{"compound": "Ge-substituted rutile TiO2 (2 Ge_Ti per 8-f.u. cell)", "system": "one quasi-random cell, stress-free, space group Cm, the ideal rutile cell's axes a ≤ b, single domain at 0 K and fixed strain", "method": "r2SCAN+rVV10 with its own Born charges and ε∞", "remark": "this method missed its lab check; a very soft mode makes the permittivity uncertain along one axis; functionals disagree on whether it's polar; undoped rutile TiO2 comes out much too soft", "static dielectric tensor component εaa": 270, "b-axis static dielectric constant": 270, "static εr along c": 64.4}